DFT results

[r2SCANh] LuSc₁₆In₁₅O₄₈ in R3: theoretical band gap with spin-orbit coupling = 4.84 eV, density = 5.78 g/cm³, energy above competing phases = 37 meV/atom